Computed values

At the PBEsol level, Sr5Ta4O15 in P-3m1 shows an E_f of -3.13 eV/atom.